crystal	space group	functional	result
Sc5Ag4In	P4/mmm	DFT-HSE06	electronic density of states near the Fermi level (within about 0.2 eV) 0.493 states/eV per atom
CdSn3O4	P4mm	HSE06@PBE	calculated Eg (direct) 1.808 eV